Calculated properties

Formula; Symmetry; Functional; B0 [GPa]
orthorhombic thallium calcium bromide; Cmcm; r²SCAN+rVV10; 26
Tb2PtCu; Pmc21; r²SCAN; 93
monoclinic tin(II) monofluorophosphate; P21/c; r²SCAN+rVV10; 26
orthorhombic Pt3MoSi4; Pnma; r²SCAN; 204
TaNbC2; R-3m; r²SCAN; 325
monoclinic SnCdCu2Te2S2; C2; r²SCAN+rVV10; 62
orthorhombic ordered Sn0.5Ge0.5O2; Cmmm; r²SCAN; 230
orthorhombic In6Li2Na; Immm; r²SCAN; 36
cubic Au7PS6; P213; r²SCAN; 8
triclinic ScCu8Ba15O24; P1; r²SCAN+U; 82
monoclinic Mo3TiAs4; Pm; r²SCAN; 159
VWAsP; Pmn21; r²SCAN+rVV10; 165